Computed values

HISS gives monoclinic MoW6Al in #12 a N(E) within ~0.4 eV of EF of 0.369 states/eV per atom.